Formula  Space group  Case  Method  Remark  Result
LaAuGa6  P4/mmm, #123  at 15 GPa  DFT-PBEsol  -  density of states within about 0.2 eV of the Fermi level 0.246 states/eV per atom
ferrous sulfide  P4/nmm, #129  uniaxial [100] strain of +2%  r2SCAN+D3(BJ)  -  density of states within about 0.2 eV of the Fermi level 0.444 states/eV per atom; mean Fermi velocity 3.586 10⁵ m/s; energy relative to the unstrained cell 1.610 meV/atom; uniaxial stress, positive in tension 1.831 GPa
Sr2IrZn  R3m, #160  -  DFT-PBEsol  -  resistivity times mean free path, ρλ (in the basal plane) 17.47 10⁻¹⁶ Ω m²; resistivity times mean free path, ρλ (along c) 16.02 10⁻¹⁶ Ω m²; Poisson's ratio (Hill average) 0.320
CdIn2GeO6  R-3, #148  -  TM  -  formation energy -1.58 eV/atom
CuZn2WAs4  I-42m, #121  -  HISS  -  density of states within about 0.2 eV of the Fermi level 0.404 states/eV per atom
ZrSn2S3Se3  P3m1, #156  -  rVV10  -  hole mass (harmonic mean over directions) 0.588 m_e; shear modulus (Hill average) 18.89 GPa; Young's modulus (Hill average) 48.11 GPa; elastic constant C11 108.9 GPa; elastic constant C12 28.49 GPa
HfNbO4  I-4m2  -  SCAN  -  formation energy -3.18 eV/atom
KCuTe  P63/mmc, #194  -  PET-OMAD-S (machine-learned potential)  without LO-TO splitting  highest zone-center phonon 187 cm-1
SbGaF6  R-3, #148  cell parameters taken from SbAlF6  DFT-HSE06  -  lowest optical phonon at the zone centre (negative if imaginary) 92.56 cm⁻¹
PtPb2  Fm-3m, #225  cell parameters taken from PtIn2  LDA+SOC  -  calculated band gap 0.00 eV
Sn4S3Se3Te2  P3m1, #156  -  r2SCAN+rVV10  -  elastic constant C33 28.13 GPa; elastic constant C44 10.52 GPa; Poisson's ratio (Hill average) 0.269
Y2ScInN4  P4/mmm, #123  +3% equibiaxial strain in (001)  optB86b-vdW  -  energy relative to the unstrained cell 24.00 meV/atom; mean in-plane stress, positive in tension 9.048 GPa
RbAlPH  P63mc, #186  -  AM05  -  electron effective mass 0.41 m_e
LuAl2N3  Imm2, #44  -  DFT (LDA)  -  volume 11.9 Å³/atom
lithium hydrogen selenide  Cc, #9  uniaxial [001] strain of -1.6%  DFT-PBEsol  -  energy relative to the unstrained cell 0.350 meV/atom; uniaxial stress, positive in tension -0.398 GPa
Mo4Al3Pt  Cmm2, #35  -  DFT-PBEsol  without LO-TO splitting  highest zone-center phonon 384 cm-1